DFT results

Compound	System	Functional	Mean travel of the anions relative to the cations [Å]	Effective charge of an anion over its travel [e]
wurtzite AlN with Mg on 16.7% of the cation sites and Ti on 16.7% of the cation sites	(0001) film at +2% biaxial strain, one quasi-random Al32Mg8Ti8N48 cell, uniform polarization reversal through the layered hexagonal structure	r²SCAN+rVV10	1.018	-3.09
Y,V-codoped polar orthorhombic ZrO$_{2}$ (Pca2₁) with 6.25% Y and 6.25% V on the cation sites	cell relaxed to zero stress, single Zr$_{28}$Y$_{2}$V$_{2}$O$_{64}$ SQS, all units switched together via the tetragonal structure	r²SCAN+rVV10	0.447	-1.92